{"compound": "cubic ordered Mg0.5Cd0.5Ag", "space_group": "Fm-3m, No. 225", "system": "DFT-r2SCAN optimised crystal structure", "method": "r2SCAN + SOC + Boltzmann transport with a constant mean free path", "remark": "not checked against measurements", "transverse orbital magnetoresistance ratio averaged over three axes for field times mean free path of 100 T nm [%]": 0.72, "transverse orbital magnetoresistance ratio averaged over three axes for field times mean free path of 1000 T nm [%]": 22, "longitudinal orbital MR (three-axis average, field × mean free path = 100 T nm) [%]": 0.29, "longitudinal orbital MR (three-axis average, field × mean free path = 1000 T nm) [%]": 10}
{"compound": "amorphous oxide with a metal composition of In:Ga:Zn = 5:1:3", "system": "Ga atom (neighbours O at 1.80, 1.83 and 1.90 Å; H at 1.68 Å; nearest metal Zn at 3.16 Å; 1.68 Å from the defect) at an O vacancy holding one H (charge 0; as H on metal; the missing O was bonded to 2 In, 1 Ga and 1 Zn; nearest metals Ga at 2.0 Å, In at 2.1 Å, In at 2.2 Å, Zn at 2.4 Å and In at 3.4 Å)", "method": "r²SCAN", "remark": "not checked against measurements; a learned potential made the glass; this method's Ga and In couplings were 30 to 70% too small in two measured radicals; the isotropic part lacks core polarization; this form is never the stable one in HSE06", "Fermi contact term of the ⁶⁹Ga nucleus [MHz]": 98.0, "smallest-magnitude ⁶⁹Ga A-tensor principal value [MHz]": 88.0, "principal ⁶⁹Ga hyperfine coupling constant of intermediate magnitude [MHz]": 89.0, "largest-magnitude ⁶⁹Ga A-tensor principal component [MHz]": 118}